{"compound": "TaNb2WO8 (010)", "space_group": "Cmm2, orthorhombic", "system": "3.5 Å film", "method": "r2SCAN meta-GGA", "remark": "doubtful", "N(E) within ~0.2 eV of EF [states/eV per atom]": 0.410}
{"compound": "Ta2NbWO8", "space_group": "Imm2, orthorhombic", "method": "r2SCAN meta-GGA", "remark": "doubtful: it includes the strain energy of another functional's geometry", "E_form [eV atom⁻¹]": -2.60}
{"compound": "zinc-blende boron phosphide (110)", "space_group": "F-43m, cubic", "system": "9.6 Å film", "method": "r2SCAN+D3(BJ)", "remark": "doubtful: it includes the strain energy of another functional's geometry", "surface energy [J/m^2]": 2.37}
{"compound": "FeRu (001)", "space_group": "Fd-3m, cubic", "system": "7.3 Å film", "method": "r2SCAN+rVV10", "remark": "not the ground state", "calculated band gap [eV]": 0.00}